Computed values

## OH-terminated α-cristobalite SiO2(101) bearing 4.9 single Si–OH groups per square nanometer, C atom (in C4H9AlO; bonded to 2 H and Al) of the adsorbed product of the step O-AlMe(OiPr)* + H → O-Al(OiPr)(CH2)* + H2 (earlier: AlMe2(OiPr) monomer binds at O-H and loses Me as CH4), adsorbate coverage of 0.61 per nm²
r2SCAN ΔSCF on r2SCAN+rVV10 geometries results
remark: not checked against measurements; the product may have lower forms; about the mean of a spin-split line
C 1s core-level shift with respect to C bound to 3 H and Al in gaseous dimethylaluminum isopropoxide: 0.40 eV